[ωB97M-V//ωB97X-D3(BJ)] gas-phase dissociative electron attachment e⁻ + BCl2(NMe3) → BCl2⁻ + NMe3 (remark: not checked against measurements): thermodynamic threshold (T = 0 K) = 0.00 eV